Computed values

| Formula | Symmetry | System | Functional | Remark | Result |
|---|---|---|---|---|---|
| elemental silicon | - | As_Si–V_Si, ground-state configuration in each charge state | HSE06 | the spin is unsure; it may have changed its form | strain-induced change in formation energy of the defect in charge state -1 with the Fermi level at the valence band maximum, most favourable orientation, (001) biaxial strain of -2% -669 meV; strain-induced shift in formation energy for the lowest-energy defect orientation, uniaxial stress along [110], -1% strain, q = -1, E_F = E_VBM -303 meV |
| 3C-SiC | F-43m | vacancy of C next to interstitial H, in its lowest form at each charge | HSE06 | a charge isn't stable at this strain; not checked against measurements | formation energy shift for q = 0 under -2% in-plane biaxial strain on (001), energetically preferred orientation -300 meV; formation energy shift for q = 0 under +2% in-plane biaxial strain on (001), energetically preferred orientation -225 meV |
| zinc-blende GaP | F-43m | N on P's site next to a vacancy of P, in its lowest form at each charge | HSE06 | a charge isn't stable at this strain; not checked against measurements | strain-induced change in formation energy of the defect in charge state +3 with the Fermi level at the valence band maximum, most favourable orientation, (001) biaxial strain of -2% 128 meV |
| zinc-blende Si₀.₅Ge₀.₅ | F4̄3m, #216 | V_Si, ordered alloy, lowest-energy configuration for each charge state | HSE06 | the spin is unsure; it may have changed its form; not checked against measurements | strain-induced change in formation energy of the defect in charge state -1 with the Fermi level at the valence band maximum, most favourable orientation, (001) biaxial strain of -2% -699 meV |
| boron nitride | F4̄3m, #216 | C_N–V_B, ground-state configuration in each charge state | HSE06 | it may have changed its form; not checked against measurements | strain-induced change in formation energy of the defect in charge state -1 with the Fermi level at the valence band maximum, most favourable orientation, (001) biaxial strain of -2% -89 meV |
| cubic diamond (carbon) | - | Al_C, ground-state configuration in each charge state | HSE06 | a charge isn't stable at this strain | strain-induced change in formation energy of the defect in charge state +1 with the Fermi level at the valence band maximum, most favourable orientation, (001) biaxial strain of -2% 1048 meV; strain-induced change in formation energy of the defect in charge state +1 with the Fermi level at the valence band maximum, most favourable orientation, (001) biaxial strain of +2% -872 meV; strain-induced shift in formation energy for the lowest-energy defect orientation, uniaxial stress along [110], -1% strain, q = +1, E_F = E_VBM 271 meV |
| aluminium arsenide | - | Hᵢ, ground-state configuration in each charge state | HSE06 | it may have changed its form; not checked against measurements | strain-induced change in formation energy of the defect in charge state +1 with the Fermi level at the valence band maximum, most favourable orientation, (001) biaxial strain of -2% 162 meV |
| cubic boron monoarsenide | F4̄3m, #216 | V_As–V_B, ground-state configuration in each charge state | HSE06 | a charge isn't stable at this strain; not checked against measurements | strain-induced change in formation energy of the defect in charge state +1 with the Fermi level at the valence band maximum, most favourable orientation, (001) biaxial strain of -2% 35 meV; strain-induced shift in formation energy for the lowest-energy defect orientation, uniaxial stress along [110], -1% strain, q = +1, E_F = E_VBM 48 meV |
| MgO | Fm-3m | interstitial H next to interstitial H, in its lowest form at each charge | HSE06 | it may have changed its form; not checked against measurements | formation energy shift for q = 0 under -2% in-plane biaxial strain on (001), energetically preferred orientation 240 meV |
| zinc-blende ZnS | - | V_S–V_S, ground-state configuration in each charge state | HSE06 | it may have changed its form; not checked against measurements | formation energy shift for q = 0 under -2% in-plane biaxial strain on (001), energetically preferred orientation -326 meV; strain-induced shift in formation energy for the lowest-energy defect orientation, uniaxial stress along [110], -1% strain, q = 0 -120 meV |